## Si-I, carbon at an interstitial site neighboring substitutional platinum (C$_\text{i}$–Pt$_\text{Si}$), charge +1, spin 1/2, about Cs symmetry, nucleus: Si with 4 Si at 2.34 to 2.36 Å, 3.19 Å from the atom with the most spin, mean of 2 alike
r2SCAN on HSE06 geometries results
remark: the isotropic part lacks core polarization
A$_{iso}$(²⁹Si): -38.3 MHz
anisotropic ²⁹Si hyperfine constant b (A∥ = a + 2b): -4.35 MHz